The (100) face of SrMgAg (P4/nmm) (thickness t = 6.8 Å) was studied in HSE06 hybrid DFT, where its average DOS within approximately ±0.2 eV of the Fermi level equals 0.559 states/eV per atom.

Within HSE06 hybrid DFT, the (11-20) face of PtAg2Cu4 (R3m) (thickness t = 6.8 Å) (remark: doubtful: it includes the strain energy of another functional's geometry) is found to have a surface formation energy of 1.26 J/m^2.

Na incorporated on the Li sublattice (site 2 of 2) in Li2LaYTe4 (P2/m) (1 of 8 replaced) was studied in HSE06 hybrid DFT, where its substitution energy equals 0.07 eV.

Within PBEsol+D3(BJ), CdIn2SnAs4 (I-42m) is found to have an E_form of -0.08 eV per atom.

Within vdW-DF, the (001) face of Pd8Al (I4/mmm) (thickness t = 5.8 Å) (remark: doubtful) is found to have a workfunction of 4.90 eV.

Within SevenNet-l3i5 (machine-learned potential), Ta5Ga2C3 (R-3m) is found to have an E_form of -0.59 eV per atom.

Within r2SCAN meta-GGA, Sr3Ca3SnSi2 (P-62c) (remark: doubtful: the gap is so narrow that the bands may be crossed or inverted) is found to have a calculated band gap E_g of 0.07 eV.

A neutral Na-site vacancy (site 2 of 2) in Na2AcBiSe4 (P2/m) (cell size N_atoms = 32) was studied in r2SCAN meta-GGA, where its mean outward displacement of first-shell atoms from the defect site equals 0.095 Å and its largest host-atom relaxation distance equals 0.156 Å.